Formula  Symmetry  Functional  Average electron effective mass [m0]
ordered Mg₀.₅Zn₀.₅Te₀.₁₂₅Se₀.₈₇₅  Pm, #6  r²SCAN  0.17
ordered Cd₀.₂₅Mg₀.₂₅Hg₀.₂₅Zn₀.₂₅S  C2, #5  GGA-PBEsol  0.15
V₂CaO₆  C2/c, #15  WC  2.45
ordered SnTe₀.₇₅S₀.₂₅  Cmc2₁, #36  r2SCAN+rVV10  0.19
ordered CdS₀.₆₂₅Se₀.₁₂₅Te₀.₂₅  Pmm2, #25  r²SCAN  0.12
BiLaO₂IBr  Imm2, #44  vdW-DF-C09  0.26
ordered Mg₀.₅Zn₀.₅Al₂O₄  Amm2, #38  r²SCAN  0.42
ordered Cd₀.₈Hg₀.₂Se  R3m, #160  MGGAC  0.12